When wz-AlN:Ca,Zr with 25% Ca and 25% Zr as percentages of all cation sites (0 GPa, one Al24Ca12Zr12N48 quasirandom supercell, lowest of the unconstrained ferroelectric switching paths found, 48 formula units) is calculated with HSE06 on r²SCAN+rVV10 geometries, the calculated E_g (at the transition state) is 2.27 eV.
We ran HSE06 on wurtzite GaN with Nd on 8.33% of the cation sites (stress-free, one quasi-random Ga44Nd4N48 cell) (remark: this method missed its lab check; 4f levels left out) and found that its calculated E_g (counting any defect levels) is 2.98 eV.
When erbium-doped Hf0.5Zr0.5O2 in the polar Pca2_1 phase, Er on 6.25% of cation sites with compensating V_O on 1.56% of O sites (no applied stress, one SQS realization with cell contents Hf15Zr15Er2O63) is calculated with HSE06 on r²SCAN+rVV10 geometries (remark: not checked against measurements; 4f levels left out), the calculated E_g (counting any defect levels) is 4.89 eV.
When tetragonal P42/nmc HfO2 co-doped with Ta on 6.25% of cation sites and N on 3.12% of anion sites (no applied stress, one SQS realization with cell contents Hf30Ta2O62N2) is calculated with HSE06 (remark: not checked against measurements; the tetragonal cell is distorted, and is tetragonal only on average), the calculated E_g (counting any defect levels) is 5.48 eV.
We ran HSE06 on r²SCAN+rVV10 geometries on polar Pca2₁ ZrO2 with cation-site fractions of 6.25% Y and 6.25% Ta (zero pressure, single Zr28Y2Ta2O64 SQS realization, uniform (no nucleation or domain walls) switching through the tetragonal phase) and found that its calculated E_g (at the transition state) is 5.44 eV.
When the antipolar Pbca phase of ZrO2 with 12.5% of the cations replaced by La, another 6.25% by Ge and 3.12% of the O atoms removed for charge compensation (no applied stress, one SQS realization with cell contents Zr26La4Ge2O62) is calculated with HSE06 on r²SCAN+rVV10 geometries (remark: not checked against measurements; the antipolar phase is strongly distorted), the calculated E_g (counting any defect levels) is 5.07 eV.
When an antiparallel bilayer of boron phosphide on MoS2 in AbA Cb stacking (sites lettered from the bottom, anions in capitals, strained to a common lattice) is calculated with optB86b-vdW (remark: not checked against measurements), the calculated E_g is 0.92 eV.
When wurtzite GaN with Sc on 25% of the cation sites ((0001) film at -2% biaxial strain, one quasi-random Ga36Sc12N48 cell, lowest unconstrained path found for polarization reversal in 48 formula units) is calculated with HSE06 on r²SCAN+rVV10 geometries, the calculated E_g (at the transition state) is 3.52 eV.
When chromium-doped ZrO2 in the polar Pca2_1 phase, Cr on 6.25% of cation sites with compensating V_O on 1.56% of O sites (unstressed, one Zr30Cr2O63 SQS, uniform polarization inversion, SA-type oxygen displacement across the cation planes, Pbcm structure on the path) is calculated with HSE06 on r²SCAN+rVV10 geometries, the calculated E_g (at the transition state) is 3.64 eV.
We ran DD-PBE0 on r²SCAN+rVV10 geometries on a rutile-type TiO2–SiO2 superlattice with (110) interfaces (2 and 2 cation planes in turn, stress-free, space group Pmma) (remark: not checked against measurements) and found that its calculated E_g is 2.95 eV.
We ran HSE06 on r²SCAN+rVV10 geometries on wurtzite AlN with B on 25% of the cation sites, with the dopants confined to every second basal plane (stress-free, Al36B12N48 cell, lowest unconstrained path found for polarization reversal in 48 formula units) and found that its calculated E_g (at the transition state) is 4.28 eV.
We ran r²SCAN+rVV10 on HfO2:Mg (3.12 cat%) in the monoclinic P21/c phase with compensating V_O on 1.56% of sites (coherent with the (001) plane of the polar phase at +3% biaxial strain, in its own most stable orientation, one SQS supercell (Hf31MgO63)) (remark: not checked against measurements) and found that its calculated E_g (counting any defect levels) is 4.48 eV.